DFT (PBEsol) run on Nb₂V₂Si₃ [C2/m] finished: θ_D from the mean sound velocity = 492.4 K
DFT (PBEsol) run on MnRhTe [F4̄3m] finished: θ_D from the mean sound velocity = 231.6 K